First-principles data

Task: estimate the HSE06-D3(BJ)//r2SCAN+rVV10 with a ωB97M-V cluster correction result for the etch step (*Si)2(*SiF)SiF + ClF(g) → (*Si)(*SiF)SiF2 + *SiCl (ClF breaking the Si-Si back bond) on Si(100)-(2×1):F with one F per dimer atom (1.18 nm² cell) (remark: not checked against measurements).
Answer: E_ads of the reactant (negative if bound) -0.25 eV and product energy relative to the separated reactants -3.98 eV